With PBEsol, we obtain for a Ge substitutional on B in AlBN₂ (Pmc2₁) (substituted fraction x = 1/8) a lattice constant a of 2.892 Å, a lattice parameter b of 5.050 Å, a cell parameter along the c axis of 4.609 Å, an average nearest-neighbor distance at the 4-coordinate dopant site of 1.954 Å and a volume change per atom of 4.293 %.
Calculations on BaSrHf₂O₆ (Cmmm) with PBE yield an average volume per atom of 14.4 A^3/atom.
With PBEsol, we obtain for the (112̄0) surface plane of CoPd (P6̄m2) (slab thickness = 5.3 Å) a surface energy per unit area of 2.13 J/m2.
With PBEsol, we obtain for Ru (Fm3̄m) a mean density of states in a window of roughly ±0.4 eV centred on E_F of 1.062 states/eV per atom.
With PBEsol, we obtain for the (11-20) surface of InGaNSb (P3m1) (7.7 Å film) an ionisation energy of 4.55 eV.
Calculations on an In substitutional on Ge (next to 6 S) in GeSSe (P3̄m1) (substituted fraction x = 1/8) with r2SCAN+D3(BJ) (remark: doubtful) yield a mean density of states in a window of roughly ±0.4 eV centred on E_F of 0.246 states/eV per atom.
With PBEsol, we obtain for TiSiO₄ (I4₁md) an average electron effective mass of 1.87 m0.
With PBE, we obtain for a neutral Si-on-Ru antisite defect in RuNiGeSi (P2₁) (supercell size: 32 atoms) a calculated E_LUMO − E_HOMO of 0.000 eV.
With PBE, we obtain for Ge substituting for In (next to 3 As and 1 P) in In2PAs (P3m1) (1 in 18) (remark: doubtful) a substitutional energy of 0.77 eV.
Measurements on Ta2O5 (phase not stated) find a formation enthalpy of -2090 kJ/mol (298 K). Calculations on Ta₂O₅ (Pmmn) with MACE-MPA-0 (machine-learned potential) (remark: doubtful) yield a formation energy of -3.04 eV atom⁻¹.
With PBE, we obtain for CSi3 (R-3) (remark: doubtful) a mean density of states in a window of roughly ±0.4 eV centred on E_F of 0.149 states/eV per atom.
With PBE, we obtain for SnGe₂C₃ (Imm2) a calculated band gap of 1.35 eV.
Calculations on a Br substitutional on Se in Th₂N₂Se (I4/mmm) (substituted fraction x = 1/5) with PBEsol (remark: doubtful) yield a total spin moment per cell of 0.130 μB and a maximum local spin moment of 0.003 μB.
Calculations on WSiC₂ (P6₃mc) with PBE yield a second-order elastic constant C33 of 454.7 GPa and a second-order elastic constant C44 of 59.55 GPa.
Calculations on the (010) surface plane of ZrTi₂N₃ (Immm) (slab thickness = 8.7 Å) with PBEsol yield a surface energy per unit area of 1.51 J/m2.
With PBE0@PBE, we obtain for the (010) surface of Cd2HgSTe2 (Imm2) (8.9 Å film) an ionisation energy of 6.05 eV.
Calculations on a neutral vacancy on the Al sublattice (next to 3 As and 1 Sb) in GaAl₃As₂SbP (Pm) (32-atom cell, chemical potentials of the pure elements) with MACE-MPA-0 (machine-learned potential) yield an E_f of 2.23 eV.
Calculations on ordered ZnSe₀.₇₅S₀.₂₅ (P4̄3m) with PBE yield an average volume per atom of 22.9 A^3/atom.
With PBE, we obtain for ordered Hf₀.₅Zr₀.₅O₂ (I4₁/a) an average volume per atom of 11.4 A^3/atom.
With PBEsol, we obtain for the (11-20) surface of MoRu (P-6m2) (8.2 Å film) a mean density of states in a window of roughly ±0.2 eV centred on E_F of 0.968 states/eV per atom.
Calculations on In₅P₂AsSb₂ (R3m) with MACE-MPA-0+D3(BJ) (machine-learned potential) yield a G_Hill of 18.17 GPa, a polycrystalline Young's modulus (Hill) of 48.95 GPa, a second-order elastic constant C11 of 85.00 GPa, a second-order elastic constant C12 of 41.15 GPa, a second-order elastic constant C13 of 35.15 GPa and a second-order elastic constant C33 of 86.83 GPa.
Calculations on Cd substituting for In (site 3 of 3) in InGaP2 (P3m1) (1 in 9) with PET-OMat-S (machine-learned potential) yield a substitutional energy of 0.77 eV.
Calculations on BaGe₃ (R3̄m) with r²SCAN yield a mass per unit volume of 5.811 g/cm^3, an average distance from each atom to its closest neighbor of 2.869 Å, a lattice constant a of 6.822 Å, a cell parameter along the c axis of 22.67 Å and an average bond length from Ge to its 12 closest atoms of 3.274 Å.
Calculations on the (010) surface plane of Fe₃NiSi₂ (Amm2) (slab thickness = 7.8 Å) with PBEsol yield a surface energy per unit area of 1.83 J/m2.